Simulation summary

According to r²SCAN, orthorhombic Bi5O4F7 (space group Aea2, no. 41) has an energy of formation of -2.1 eV per atom. At the r2SCAN+rVV10 level, interstitial chlorine (Cl_i) in tetragonal ordered InAs0.5P0.5 (space group P-4m2, no. 115) shows a change of the cell's net moment with one Cl atom added of 0.00 μB. At the G0W0 with spin-orbit coupling level, ZrPdSn (space group F-43m) shows a computed band gap of 0.6 eV. At the r2SCAN+rVV10 level, Zn2TeS (space group I-42d) shows a density of 5.16 g/cm³, an energy above competing phases of 37 meV/atom and a cohesive energy of 2.95 eV/atom. According to r²SCAN, the (321) surface of Nb6OsPd (space group Pm-3) has a work function of 3.9 eV. At the r²SCAN level, rhombohedral Ce2Mn2Co15 (space group R-3m, no. 166) shows a shear modulus of 42 GPa and a Young's modulus of 115 GPa. According to r²SCAN, tetragonal strontium gallium tantalate (Sr2GaTaO6) (space group I4/m, no. 87) has a net moment of 0.0 μB per atom. According to r²SCAN, orthorhombic Fe2Ni5Ga (space group Fmmm, no. 69) has a root-mean-square Fermi velocity of 4.59 10⁵ m/s, a plasma frequency along a of 5.43 eV, a plasma frequency along b of 5.74 eV and a plasma frequency along c of 4.87 eV. At the r²SCAN level, hexagonal Zn2InGaO5 (space group P63/mmc, no. 194) shows a density of 6.20 g/cm³, an energy above competing phases of 16 meV/atom and a cohesive energy of 4.28 eV/atom. At the r²SCAN level, Ta3Te4 (space group P63/m) shows a net moment of 0.0 μB per atom. According to r²SCAN, rhombohedral Lu2CoRu3 (01-12) (space group R-3m, no. 166) has a surface energy of 2.1 J/m². According to r2SCAN+rVV10, rhombohedral Na3GdI3Cl3 (space group R3, no. 146) has a volume of 31 Å³ per atom.